Within r²SCAN, HfPtAl2 (No. 63) is found to have an absorption of a small sphere in water (400 to 700 nm) of 15 μm²/μm³ and an absorption of a small sphere in water (700 to 1350 nm) of 4.4 μm²/μm³.

Within r²SCAN, ScZrZn2Ga2 (No. 164) is found to have an absorption of a small sphere in water (400 to 700 nm) of 14 μm²/μm³ and an absorption of a small sphere in water (700 to 1350 nm) of 5.4 μm²/μm³.

Within r²SCAN, LaPtGa3 (No. 119) is found to have an absorption of a small sphere in water (400 to 700 nm) of 16 μm²/μm³ and an absorption of a small sphere in water (700 to 1350 nm) of 6.6 μm²/μm³.

Ba2NiPt (No. 160) was studied in r2SCAN+rVV10, where its absorption of a small sphere in water (400 to 700 nm) equals 21 μm²/μm³ and its absorption of a small sphere in water (700 to 1350 nm) equals 9.2 μm²/μm³.